Simulation summary

InMgSb [#160]
functional: PET-OMat-S (machine-learned potential)
remark: doubtful: it relaxed to a cell whose proportions differ from the given one's by over 8%
average volume per atom: 28.6 Å^3/atom

Al2FeV [#139]
functional: TASK
average DOS within approximately ±0.4 eV of the Fermi level: 0.554 states/eV per atom
spin polarisation near the Fermi level: -6.58 %
max. atomic spin moment ms: 2.480 μB

C3Cr2Ta4 [#156]
functional: HSE06
remark: without LO-TO splitting
top zone-centre optical mode: 712 cm-1

CsK2MnSe4 [I-42m], spins up-up-down
functional: B1WC
max. atomic spin moment ms: 2.428 μB
relative total energy (ferromagnetic start = 0): -7.633 meV per Mn atom

As4Nb3Se4Ta [#5]
functional: OFR2
average DOS within approximately ±0.4 eV of the Fermi level: 0.592 states/eV per atom

RhPtAgAl [F-43m], at 10 GPa
functional: TM
average volume per atom: 14.3 Å^3/atom

S3Se2TeZr3 [#8], -1.5% biaxial strain in the (001) plane
functional: rev-vdW-DF2
average volume per atom: 24.4 Å^3/atom

ClIPb [#129]
functional: LDA
calculated Eg (direct): 2.537 eV